Li$_{2}$TeI$_{6}$, antimony atom occupying a tellurium lattice site in a sheet, on 1 of 7 sublattice sites by DFT-PBEsol => substitution energy -0.15 eV
monoclinic PtPd$_{3}$Se$_{8}$ [C2/m, No. 12] by DFT-r2SCAN => density of states within about 0.4 eV of the Fermi level 0.341 states/eV per atom
cubic Cs$_{2}$LiAlCl$_{6}$ [Fm$\bar{3}$m, No. 225], silicon atom occupying an aluminum lattice site, on 1 of 4 sublattice sites by mBEEF (remark: doubtful: it includes the strain energy of another functional's geometry) => substitution energy 3.98 eV
(100) triclinic Ag$_{4}$Al$_{5}$ surface [P$\bar{1}$, No. 2], film thickness 16.1 Å by r2SCAN+SOC => density of states within about 0.2 eV of the Fermi level 0.284 states/eV per atom
(10$\bar{1}$0) hexagonal CmCl$_{3}$ surface [P6$_{3}$/m, No. 176], film thickness 12.7 Å by HSE12 => calculated band gap 5.79 eV
orthorhombic ordered Rb$_{0.8}$K$_{0.2}$I [Immm, No. 71], neutral missing rubidium atom (site 2 of 2), 30-atom supercell by DD-r2SCANH => net spin moment of the cell 1 μB, largest spin moment on one atom 0.197 μB
rock-salt TaC [Fm$\bar{3}$m, No. 225] by DFT-HSE06 => density of states within about 0.4 eV of the Fermi level 0.269 states/eV per atom
(11$\bar{2}$0) rhombohedral NaRhSe$_{2}$ surface [R$\bar{3}$m, No. 166], film thickness 7.6 Å by DFT-PBEsol => ionization potential 4.29 eV
Ag4Zn5Al [P4/mmm], (101) surface, 11.0 Å film by DFT-HSE06 => calculated band gap 0.00 eV
tetragonal Ta$_{6}$VRu [I4/mmm, No. 139], tin atom occupying a vanadium lattice site, on 1 of 4 sublattice sites by DFT-PBEsol => density of states within about 0.4 eV of the Fermi level 0.870 states/eV per atom
(101) tetragonal BaCaGa surface [P4/nmm, No. 129], film thickness 17.2 Å by DFT-r2SCAN => density of states within about 0.2 eV of the Fermi level 1.519 states/eV per atom
monoclinic Ge$_{11}$C [C2, No. 5] by PET-MAD-S 1.6 (machine-learned potential) => formation energy 0.39 eV per atom
Ti2Ta2Zn [Fmmm], (010) surface, 8.7 Å film by DFT-r2SCAN => density of states within about 0.2 eV of the Fermi level 1.231 states/eV per atom
(110) tetragonal LaAuCuGa$_{2}$ surface [P4/nmm, No. 129], film thickness 8.7 Å by SOGGA (remark: doubtful: it includes the strain energy of another functional's geometry) => surface energy 1.28 J/m²
(100) tetragonal Co$_{2}$NiAl$_{5}$ surface [I4mm, No. 107], film thickness 5.9 Å by DFT-HSE06 (remark: doubtful: it includes the strain energy of another functional's geometry) => surface energy 1.51 J/m²
orthorhombic CaAg$_{2}$Sn [Pmmn, No. 59] by PET-OMat-S (machine-learned potential) (remark: doubtful: it relaxed to a cell whose proportions differ from the given one's by over 8%) => bulk modulus 44 GPa
monoclinic ReI$_{3}$ [P2$_{1}$/m, No. 11], manganese atom occupying a rhenium lattice site (7-fold site), on 1 of 6 sublattice sites by HLE17 => net spin moment of the cell 0.032 μB, largest spin moment on one atom 3.651 μB
orthorhombic CoPdNi$_{14}$ [Amm2, No. 38], neutral missing nickel atom (site 5 of 7), 48-atom supercell by DFT-PBEsol => density of states within about 0.4 eV of the Fermi level 1.499 states/eV per atom, spin polarisation near the Fermi level -67.42 %, net spin moment of the cell 32.42 μB, largest spin moment on one atom 1.849 μB
(001) orthorhombic Fe$_{2}$Ni surface [Cmcm, No. 63], film thickness 5.1 Å by DFT-PBEsol => work function 4.54 eV
(001) wolframite-type FeWO$_{4}$ surface, film thickness 4.9 Å by r2SCAN+rVV10 => ionization potential 5.16 eV
SiAs, neutral missing silicon atom (site 2 of 3) in a sheet, 36-atom supercell by HISS+SOC => electron affinity 4.71 eV
(10$\bar{1}$0) hexagonal FePt$_{2}$ surface [P6$_{3}$/mmc, No. 194], film thickness 14.9 Å by DFT-HSE06 => calculated band gap 0.00 eV
rhombohedral Zn$_{2}$Cr$_{3}$AlSe$_{8}$ [R$\bar{3}$m, No. 166], neutral copper in an interstitial position, 28-atom supercell by AK13 => net spin moment of the cell 19 μB, largest spin moment on one atom 3.397 μB
orthorhombic Ti$_{3}$Ru$_{2}$NiGa$_{2}$Al [Amm2, No. 38] by DFT-PBEsol => formation energy -0.58 eV per atom